crystal, space group, case, functional, remark, result
Pt5Cu4, "P-3m1, #164", -, r²SCAN, -, net magnetic moment 0.00 μB per atom
Mn2CoSn, "Imm2, #44", -, "PBEsol+DMFT at 600 K with a fixed double counting, paramagnetic", -, paramagnet's gap by DMFT 0.0 eV; largest instantaneous local moment along one axis by DMFT 3.54 μB; paramagnet's largest lasting local moment along one axis by DMFT 3.36 μB
Sr2FeO3Br, "P4/nmm, #129", "double counting: following, kelvin: 600", "r²SCAN+DMFT at 600 K, paramagnetic", -, paramagnet's gap by DMFT 2.1 eV; paramagnet's largest lasting local moment along one axis by DMFT 4.64 μB; largest instantaneous local moment along one axis by DMFT 4.67 μB
rock-salt BaSe, -, -, AFQMC on cohesion (against r²SCAN+rVV10), -, correction by AFQMC to the cohesive energy -0.23 eV per atom
CaGeF6, "R-3, #148", -, r²SCAN, -, volume 14.3 Å³ per atom
Ag2Al5(10-17) surface, "R-3m, #166", -, r²SCAN, -, surface energy 0.74 J/m²
AgGeF6, "P-1, #2", -, r²SCAN+rVV10, -, shear modulus 19 GPa; Young's modulus 49 GPa
CrBrCl2, "C2/m, #12", -, r²SCAN+rVV10, the magnetic order is undecided, largest atomic moment 2.72 μB; magnetisation 0.37 T; lead of parallel spins over the best other order 0.0 meV per magnetic atom
Hf4TaOs5, P4/mmm, -, r²SCAN, -, density 18.24 g/cm³; energy above competing phases 22 meV/atom; cohesive energy 8.08 eV/atom; states at Fermi level 0.28 per eV per atom
BiInO4, "P2/c, #13", -, r²SCAN+rVV10, -, formation energy -1.36 eV per atom
Al2CS, "I-42d, #122", compare: mixture, RPBE, -, band gap in RPBE 1.78 eV
PN2H, "P2_12_12_1, #19", -, r²SCAN, -, volume 9.7 Å³ per atom
Co3Pt, Pm-3m, "j: 1.25, double counting: fixed, bands: r2scan, kelvin: 600", "r²SCAN+DMFT at 600 K with J = 1.25 eV and a fixed double counting, paramagnetic", -, paramagnet's gap by DMFT 0.0 eV; paramagnet's largest lasting local moment along one axis by DMFT 1.21 μB; largest instantaneous local moment along one axis by DMFT 1.80 μB
MgCr3VS8, "R3m, #160", -, HSE, -, calculated band gap 1.02 eV
TiCuSi, "Pnma, #62", -, r²SCAN, -, density 5.68 g/cm³; energy above competing phases -39 meV/atom; cohesive energy 4.99 eV/atom; states at Fermi level 0.56 per eV per atom
Li2FeTiO4, Cm, -, HSE, -, calculated band gap 2.02 eV
TiSnO4, "Cmmm, #65", -, r²SCAN, -, shear modulus 108.8 GPa; Young's modulus 280 GPa
YI3, "R-3, #148", -, HSE, -, calculated band gap 3.67 eV
ordered Mg0.25Zn0.75O, "Pm-3m, #221", -, r²SCAN, -, formation energy -1.90 eV per atom
K2MoF5, "C2/c, #15", -, r²SCAN+U, -, density 3.18 g/cm³; energy above competing phases -2 meV/atom
HgAsP, "I2_12_12_1, #24", -, HSE, -, calculated band gap 0.00 eV
Co2P5O16, "P2/c, #13", -, r²SCAN+U, -, density 3.02 g/cm³; energy above competing phases 58 meV/atom
HfIrGe, "Pnma, #62", without spin polarization, r²SCAN, -, formation energy -0.90 eV per atom
ordered Mg0.5Cd0.5Se, "P-4m2, #115", -, r²SCAN+rVV10, -, shear modulus 16 GPa; Young's modulus 43 GPa
Ag3Hf2F14, C2/m, -, r²SCAN+DMFT at 600 K, -, share of one kind of magnetic ion in the states at the poorer edge of the gap by DMFT 69 %
anticotunnite Na2S, -, -, "diffusion Monte Carlo on cohesion (with LDA's fixed nodes, against r²SCAN+rVV10)", -, correction by diffusion Monte Carlo to the cohesive energy -0.06 eV per atom
K4Na2TeO6, "P2_1/c, #14", -, HSE, -, calculated band gap 4.14 eV
MgZnSn, "F-43m, #216", -, r²SCAN, -, net magnetic moment 0.00 μB per atom
TmMnO3, "Pnma, #62", -, r²SCAN+U, -, bulk modulus 183 GPa
ScZr9Al2, "P4/mmm, #123", -, r²SCAN, -, formation energy -0.17 eV per atom
NbV2O6, "P1, #1", -, r²SCAN+U, -, shear modulus 73 GPa; Young's modulus 187 GPa
half-Heusler TiPtGe, -, -, HSE, -, calculated least direct gap 2.55 eV